DFT results

| compound | space group | method | remark | elastic stiffness constant C33 [GPa] | ν_H | longitudinal wave velocity of the polycrystalline aggregate [km/s] | transverse wave speed c_T in a polycrystalline solid [km/s] | Debye temperature from elastic constants [K] |
|---|---|---|---|---|---|---|---|---|
| La₂Zn₃ | No. 164 | DFT (PBEsol) | doubtful: two programs disagree under PBEsol | 57.32 | 0.204 | 3.369 | 2.054 | 242.3 |